formula  case  functional  remark  reverse barrier [eV]
unsaturated bond on a Ge atom bonded to three other Ge atoms, close to the interface of Al$_2$O$_3$ on Ge(001)  0.6 Å into the Ge from interface 2, the lower (001) face of Ge against Al2O3, total charge +1, reaction: Ge-H + H on an anion → bare Ge + H2  HSE06  one path at one site in one model; the end was held apart, and is no minimum; a doubtful saddle; no saddle lies above both ends; not checked against measurements  0.00